First-principles data

| Compound | Space group | System | Functional | Distance between the Ge-Ge neighbours that the load stretches most (at 0% shear strain) [Å] | Distance between the Ge-Ge neighbours that the load stretches most (at 1.4% shear strain) [Å] | Distance between the Ge-Ge neighbours that the load stretches most (at 3.5% shear strain) [Å] | Distance between the Ge-Ge neighbours that the load stretches most (at 7% shear strain) [Å] | Distance between the Ge-Ge neighbours that the load stretches most (at 10.5% shear strain) [Å] | Distance between the Ge-Ge neighbours that the load stretches most (at 14% shear strain) [Å] |
|---|---|---|---|---|---|---|---|---|---|
| Ge | #227 | ordered substitutional alloy with As occupying 1/16 of the Ge sites, neutral Ge15As cell of symmetry F-43m, in shear on (111) along [11-2], other stresses relaxed | r²SCAN | 2.464 | 2.466 | 2.470 | 2.478 | 2.485 | 2.492 |